Computed values

Sr-Co-Ga compound SrCo2Ga2 (I4/mmm, no. 139), (100)-oriented surface, 8.3 Å film; DFT (LDA); largest atomic spin magnetic moment 0.822 μB
FeF2 (ferrous fluoride) (C2/m, no. 12), (110)-oriented surface, 6.5 Å film; DFT-PBEsol (remark: not the ground state); largest atomic spin magnetic moment 3.571 μB